{"formula": "InGaZnO4 (amorphous, quench rate = 3 K/ps)", "case": "O atom (neighbours Ga at 1.94 Å (which has 5 O), In at 2.08 Å (5 O), In at 2.20 Å (6 O), In at 2.24 Å (6 O)), quenched structure 4, no defects", "xc": "LAK ΔSCF on r2SCAN geometries", "remark": "not checked against measurements; a learned potential made the glass", "E_B(O 1s) − ⟨E_B(O 1s, defect-free film)⟩ [eV]": 0.21}